Simulation summary

Task: estimate the r²SCAN result for β′-ZnAu.
Answer: electronic density of states near the Fermi level (within about 0.2 eV) 0.224 states/eV per atom and mean magnitude of the group velocity on the Fermi surface 15.87 10⁵ m/s

Task: estimate the rMS-RPBEl result for rhombohedral HfIn₂CdO₆ (No. 146).
Answer: hole conductivity effective mass (directional harmonic mean) 1.522 m₀

Task: estimate the r²SCAN result for trigonal Cd₃Se₂Te (No. 156) ((0001) plane strained biaxially by -1.5%).
Answer: E(ε) − E(0) 3.449 meV per atom and average of the two in-plane principal stresses (tension taken as positive) -1.204 GPa

Q: What does r²SCAN give for rhombohedral Y₂GaInN₄ (No. 160)?
A: The lowest q = 0 optical phonon frequency ν_opt (minus sign if imaginary) is 44.34 cm^-1.